Calculated properties

monoclinic hafnium oxide, point defect C_i, charge +1, spin 1/2, about C1 symmetry, nucleus: Hf with 7 O at 2.05 to 2.34 Å and 1 C at 2.32 Å, 2.32 Å from the atom with the most spin by DD-PBE0 on HSE06 geometries => net spin on the atom (in its Voronoi cell) -0.007 electrons
c-silicon, Al_Si-Cr_i pair, charge +1, spin 2, about Cs symmetry, nucleus: Si with 4 Si at 2.33 to 2.36 Å, 4.86 Å from the atom with the most spin, mean of 2 alike by HSE06 => net spin on the atom (in its Voronoi cell) 0.008 electrons, net s spin on the atom (in its PAW sphere) 0.002 electrons, net d spin on the atom (in its PAW sphere) 0.001 electrons
3C-silicon carbide in F-43m, #216, point defect V_Si, 3C polytype, charge -1, spin 3/2, about Td symmetry, nucleus: Si with 4 C at 1.89 Å, 3.46 Å from the atom with the most spin, mean of 12 alike by PBEsol on HSE06 geometries => net spin on the atom (in its Voronoi cell) 0.000 electrons
β-silicon nitride in P63/m, #176, point defect P_Si, charge 0, spin 1/2, about C1 symmetry, nucleus: Si with 4 N at 1.73 Å, 4.9 Å from the atom with the most spin by HSE06 (remark: this charge is never the stable one) => net spin on the atom (in its Voronoi cell) 0.010 electrons, net s spin on the atom (in its PAW sphere) 0.004 electrons, net p spin on the atom (in its PAW sphere) 0.005 electrons, net d spin on the atom (in its PAW sphere) 0.001 electrons